First-principles data

| Compound | Symmetry | Case | Method | Remark | Result |
|---|---|---|---|---|---|
| Nb₄Fe₂NiPtSn₄ | I4̄ | - | LDA | - | formation energy per atom -0.34 eV per atom |
| Nb₁₀Ga₆C | P3̄1m | vanadium-on-Nb substitution (site 1 of 3), 1 in 30 | r2SCAN+D3(BJ)-ATM | - | average DOS within approximately ±0.4 eV of the Fermi level 0.527 states/eV per atom |
| BiAlF₆ | R3̄ | Hf-on-Bi substitution, 1 in 4 | AM05 | doubtful: it includes the strain energy of another functional's geometry | energy of substitution -3.65 eV |
| CrAlF₆ | R3̄ | - | HSE06 | - | calculated largest eigenvalue gap in the neighborhood of the Fermi level 5.632 eV; calculated highest occupied to lowest unoccupied eigenvalue gap 5.632 eV; largest single-site spin moment (m_max) 2.584 μ_B |
| PdN2O6 | - | neutral N vacancy in a sheet, 36-atom cell | HISS | - | calculated largest eigenvalue gap in the neighborhood of the Fermi level 3.998 eV; calculated highest occupied to lowest unoccupied eigenvalue gap 3.998 eV; total spin moment per cell 1 μ_B; largest single-site spin moment (m_max) 0.353 μ_B |
| TiW₂AlC₂ | P6₃/mmc | Ga-on-Al substitution, 1 in 8 | r²SCAN | - | cell parameter a 2.983 angstrom; length of lattice vector c 18.84 angstrom; average distance from the dopant site to its 12 nearest neighbors 2.880 angstrom; relative change in volume per atom -0.055 % |
| ScHf5N5 | P-1 | As substituting for N (site 1 of 3), 1 in 15 | r²SCAN | - | average DOS within approximately ±0.4 eV of the Fermi level 0.309 states/eV per atom |
| PdZrF₆ | R3̄ | neutral native Pd interstitial, 32-atom cell, from the pure elements | PBEsol | - | ΔEf 1.48 eV |
| argutite (germanium dioxide) | - | Nb-on-Ge substitution, 1 in 16 | r2SCAN+rVV10 | doubtful: it includes the strain energy of another functional's geometry | energy of substitution -1.96 eV |
| PbSn2S2Se | Cmc21 | - | GW (G0W0@r2SCAN) | - | calculated min. direct gap 1.106 eV |
| SrLaCu₂Sb₂ | P3̄m1 | Ca-on-La substitution, 1 in 4 | TM | doubtful: it includes the strain energy of another functional's geometry | energy of substitution 0.77 eV |
| Sc₃ZnGa₂ | P4/mmm | Hg-on-Ga substitution, 1 in 8 | HSE06 | - | average DOS within approximately ±0.4 eV of the Fermi level 0.426 states/eV per atom |